Calculations on the (110) surface of TaVRuAl [F-43m] (6.6 Å film) with r2SCAN yield a mean distance to the nearest neighbour of 2.603 Å, a distance between the film's outermost nuclei of 4.539 Å and a shortest distance between two atoms of 2.550 Å.
Calculations on a (100) thin film of BaGa3Al (roughly 11 Å in thickness, outermost Al sites occupied by Sn) with r2SCAN yield a work function of 3.70 eV.
With WC, we obtain for a neutral selenium vacancy in Tl2SeBr6 [I4/m, tetragonal] (36-site supercell, all Δμ = 0 relative to the elemental phases) (remark: doubtful: it includes the strain energy of another functional's geometry) a formation energy of 2.26 eV.
Calculations on pyrite-type ruthenia with revTPSS yield a density of states within about 0.4 eV of the Fermi level of 0.537 states/eV per atom.